Computed values

## freestanding (101)-oriented Hf0.5Zr0.5O2 thin film 8 cation layers thick, cut from the ferroelectric orthorhombic Pca2_1 phase, polarization along the c axis, alternating Hf/Zr layers, coverage of 2 H2O per 37 Å² on each surface
r²SCAN+rVV10 results
remark: not checked against measurements; it may have no barrier to the lower form; only metastable
effective coordination number in cation layer 7 (counted from the polarization's positive face): 6.7
effective coordination number in cation layer 8 (counted from the polarization's positive face): 5.8